Calculated properties

With RPBE, we obtain for Ga diffusion along the (10-11)[1-210] symmetric tilt grain boundary in hcp Ru (remark: the same calculation in r2SCAN missed its lab check) an Em of the Ga–vacancy complex on Ru sites, ∥ [1-210] of 1.77 eV and an Em of the Ga–vacancy complex on Ru sites, ∥ [10-1-2] of 2.40 eV.